## Ga2SeS (space group R3m)
HSE06@PBE results
calculated minimum direct band gap: 1.876 eV

## RuCoAl2 (space group #123)
PBEsol results
remark: without LO-TO splitting
top zone-centre optical mode: 387 cm⁻¹

## KScZr2O6 (space group #38)
B3LYP results
calculated minimum direct band gap: 5.709 eV

## InAlSb2 (space group #160), (0001) biaxial strain, ε = -0.75%
SCAN results
V/N: 31.6 Å³ per atom

## Sn2S3Se, sheet, lattice parameters set to W2S3Se values
PBEsol results
remark: doubtful
work function Φ: 5.25 eV

## Mo3Ti4N7 (space group #12), lattice parameters set to Zr3Ti4N7 values
r2SCAN results
density of states N(E) averaged over approximately EF ± 0.4 eV: 0.400 states/eV per atom

## BaSrTi2O6 (space group #160)
PBE results
length of lattice vector a: 5.660 Å
unit-cell parameter c: 13.94 Å
ρ_calc: 5.365 g/cm^3
average nearest-neighbour interatomic distance: 2.058 Å

## FePt3Pd2 (space group Pmmm)
PBE results
remark: doubtful: the average over energy may be far from the value at the Fermi level itself, and can even change the other way
density of states N(E) averaged over approximately EF ± 0.4 eV: 1.191 states/eV per atom
DOS spin polarization near EF: -13.07 %

## AgHF2 (space group #166), pressure: 4 GPa
GW (G0W0 from PBE) results
calculated band gap: 3.56 eV

## LuNbO4 (space group #115)
r2SCAN results
calculated band gap: 1.76 eV

## HfSiO4 (space group #187), (0001) biaxial strain, ε = -4.5%
HSE06@PBE results
calculated minimum direct band gap: 5.992 eV

## NaLiS2 (space group #156)
TASK results
calculated minimum direct band gap: 2.099 eV